Simulation summary

Compound & Symmetry & Method & Bare plasma frequency ω$_{pl}$ [eV] & Square root of the mean-square Fermi velocity [×10⁵ m/s] & Bulk resistivity × electron mean free path [×10⁻¹⁶ Ω m²] & Lowest free-carrier plasma energy [eV] & Maximum Drude plasma frequency [eV] & Best-axis ρλ [×10⁻¹⁶ Ω m²] \\
\hline
Ag$_2$AsSe$_5$ & No. 1 & r2SCAN+rVV10 & 1.44 & 2.16 & 55.0 & 1.21 & 1.80 & 37.0 \\